First-principles data

ZrNbMoS5 [No. 2]; r2SCAN+rVV10; E_f: -1.30 eV per atom
Nb15Fe16Sb16 [No. 217]; r2SCAN; mean atomic volume: 17.8 Å3/atom